Ta3SeCl7 (space group P3m1) / r2SCAN+rVV10 / conduction-band density-of-states effective mass: 5.0 m₀ / NC (300 K): 2.8e+20 cm^-3 / ΔE to next CB: 0.99 eV / effective hole mass: 8.4 m₀ / density of states effective mass of holes: 11 m₀ / effective density of states in the valence band at 300 K: 8.5e+20 cm^-3
MnNiY2O6 (space group C2/m) / r2SCAN+U / conduction-band density-of-states effective mass: 1.9 m₀ / NC (300 K): 6.5e+19 cm^-3 / spacing of the two lowest conduction bands in the spin channel of the CBM: 0.92 eV / energy separation to the opposite-spin conduction band minimum: 0.76 eV / effective hole mass: 0.89 m₀ / density of states effective mass of holes: 0.91 m₀
TaMnCuO6 (space group P42nm) / r2SCAN+U / conduction-band density-of-states effective mass: 17 m₀ / NC (300 K): 1.7e+21 cm^-3 / spacing of the two lowest conduction bands in the spin channel of the CBM: 0.00 eV / effective hole mass: 1.9 m₀ / density of states effective mass of holes: 1.8 m₀ / effective density of states in the valence band at 300 K: 6.2e+19 cm^-3
Li9NS3 (space group Pm-3m) / r2SCAN meta-GGA / conduction-band density-of-states effective mass: 0.61 m₀ / NC (300 K): 1.2e+19 cm^-3 / ΔE to next CB: 0.00 eV / effective hole mass: 2.2 m₀ / density of states effective mass of holes: 5.3 m₀ / effective density of states in the valence band at 300 K: 3.1e+20 cm^-3
AuPdF5 (space group C2/c) / r2SCAN meta-GGA / conduction-band density-of-states effective mass: 2.7 m₀ / NC (300 K): 1.1e+20 cm^-3 / spacing of the two lowest conduction bands in the spin channel of the CBM: 0.20 eV / effective hole mass: 3.9 m₀ / density of states effective mass of holes: 3.2 m₀ / effective density of states in the valence band at 300 K: 1.5e+20 cm^-3
Li3PaGe2Se6 (space group C2/m) / r2SCAN meta-GGA / conduction-band density-of-states effective mass: 17 m₀ / NC (300 K): 1.7e+21 cm^-3 / ΔE to next CB: 0.05 eV / effective hole mass: 0.54 m₀ / density of states effective mass of holes: 1.2 m₀ / effective density of states in the valence band at 300 K: 3.3e+19 cm^-3
InGa2MoO6 (space group C2/c) / r2SCAN+U / conduction-band density-of-states effective mass: 0.33 m₀ / NC (300 K): 4.8e+18 cm^-3 / spacing of the two lowest conduction bands in the spin channel of the CBM: 2.09 eV / effective hole mass: 3.3 m₀ / density of states effective mass of holes: 3.9 m₀ / effective density of states in the valence band at 300 K: 1.9e+20 cm^-3
CaLi6Cl8 (space group Fm-3m) / r2SCAN meta-GGA / conduction-band density-of-states effective mass: 0.89 m₀ / NC (300 K): 2.1e+19 cm^-3 / ΔE to next CB: 0.00 eV / effective hole mass: 2.3 m₀ / density of states effective mass of holes: 7.3 m₀ / effective density of states in the valence band at 300 K: 5e+20 cm^-3
InBaAsO (space group Pmc21) / r2SCAN+rVV10 / conduction-band density-of-states effective mass: 0.31 m₀ / NC (300 K): 4.2e+18 cm^-3 / ΔE to next CB: 1.28 eV / effective hole mass: 0.57 m₀ / density of states effective mass of holes: 1.1 m₀ / effective density of states in the valence band at 300 K: 2.8e+19 cm^-3
Cs2Ca3Br8 (space group C2/m) / r2SCAN+rVV10 / conduction-band density-of-states effective mass: 0.43 m₀ / NC (300 K): 7e+18 cm^-3 / ΔE to next CB: 0.48 eV / effective hole mass: 7.2 m₀ / density of states effective mass of holes: 8.4 m₀ / effective density of states in the valence band at 300 K: 6.1e+20 cm^-3
Mn2F7 (space group P-1) / r2SCAN+U+rVV10 / conduction-band density-of-states effective mass: 18 m₀ / NC (300 K): 2e+21 cm^-3 / spacing of the two lowest conduction bands in the spin channel of the CBM: 0.01 eV / density of states effective mass of holes: 26 m₀ / effective density of states in the valence band at 300 K: 3.4e+21 cm^-3 / valence-band separation Ev1 − Ev2 within the VBM spin channel: 0.01 eV
Ta3O6N (space group Cm) / r2SCAN meta-GGA / conduction-band density-of-states effective mass: 1.1 m₀ / NC (300 K): 3e+19 cm^-3 / ΔE to next CB: 0.29 eV / effective hole mass: 3.4 m₀ / density of states effective mass of holes: 4.9 m₀ / effective density of states in the valence band at 300 K: 2.7e+20 cm^-3